Simulation summary

## splitting of chemisorbed CH3C(CH2)NC(CH3)NCH(CH2)CH2 into adsorbed CH2CH(CH2)NC(CH3)NC(CH2)CH2 and a hydrogen adatom on Al-terminated NiAl(100)
rev-vdW-DF2 results
C-H distance in the transition state (breaking bond): 1.43 Å
magnitude of the transition state's imaginary frequency (rigid slab): 927 cm-1
net Bader charge on the adsorbate in the transition state: -3.32 e
zero-point correction to the forward barrier: -0.15 eV

## *CH3 decomposition to *CH2 + *H over Ir(211) already covered by 8.2 CH3/nm², 1.09 nm² cell
rev-vdW-DF2 results
remark: the barrier may be too high, as the path starts above the reactants' lowest state
C-H distance in the transition state (breaking bond): 1.46 Å
magnitude of the transition state's imaginary frequency (rigid slab): 766 cm-1
net Bader charge on the adsorbate in the transition state: -0.13 e
zero-point correction to the forward barrier: -0.12 eV

## reaction Ni(CH2CHCH2)(Cp)* → Ni(CH2CCH2)(Cp)* + H* on Si-terminated NiSi2(111) precovered with 2.6 N(CH3)2 per nm², 1.15 nm² cell
rev-vdW-DF2 results
C-H distance in the transition state (breaking bond): 1.73 Å
magnitude of the transition state's imaginary frequency (rigid slab): 649 cm-1
net Bader charge on the adsorbate in the transition state: -1.16 e
zero-point correction to the forward barrier: -0.25 eV

## the reaction CH3CH(CH3)OH* → CH3C(CH3)OH* + H* on Mo(110) precovered with 2.9 (CH3)3CN per nm², 1.75 nm² cell
rev-vdW-DF2 results
C-H distance in the transition state (breaking bond): 1.54 Å
magnitude of the transition state's imaginary frequency (rigid slab): 998 cm-1
net Bader charge on the adsorbate in the transition state: -0.42 e
zero-point correction to the forward barrier: -0.17 eV

## H elimination from adsorbed cyclo[CH2CH2CH2CHCH] to cyclo[CH2CH2CHCHCH]* and H* on the η2-CuAl(001) surface terminated by both Al and Cu (axes b < c < a)
rev-vdW-DF2 results
C-H distance in the transition state (breaking bond): 1.88 Å
magnitude of the transition state's imaginary frequency (rigid slab): 469 cm-1
net Bader charge on the adsorbate in the transition state: -1.44 e
zero-point correction to the forward barrier: -0.16 eV

## the reaction CH2NH2* → CHNH2* + H* on Al/Ru-terminated RuAl(110)
rev-vdW-DF2 results
C-H distance in the transition state (breaking bond): 1.51 Å
magnitude of the transition state's imaginary frequency (rigid slab): 789 cm-1
net Bader charge on the adsorbate in the transition state: -0.35 e
zero-point correction to the forward barrier: -0.15 eV

## reaction Rh(EtCp)(cod)* → Rh(cyclo[C(CHCH3)CHCHCHCH])(cod)* + H* on Rh(111) precovered with 5.7 NH per nm², 1.57 nm² cell, cod: 1,5-cyclooctadiene
rev-vdW-DF2 results
C-H distance in the transition state (breaking bond): 1.43 Å
magnitude of the transition state's imaginary frequency (rigid slab): 816 cm-1
net Bader charge on the adsorbate in the transition state: -0.06 e
zero-point correction to the forward barrier: -0.26 eV

## reaction TiCp2* → Ti(cyclo[CCHCHCHCH])(Cp)* + H* on Si/Ti-terminated C54-TiSi2(131) (axes a < b < c)
rev-vdW-DF2 results
C-H distance in the transition state (breaking bond): 1.61 Å
magnitude of the transition state's imaginary frequency (rigid slab): 820 cm-1
net Bader charge on the adsorbate in the transition state: -0.42 e
zero-point correction to the forward barrier: -0.16 eV